PBEsol predicts that random substitution of rhodium by bromine in rhodium (Rh) [Fm-3m, #225] (2.9 per 100 lattice sites) has a minimum Br–Br nearest-neighbor distance of 3.05 angstrom, a closest Br···Rh contact of 2.47 angstrom and a minimum Rh–Rh nearest-neighbor distance of 2.59 angstrom.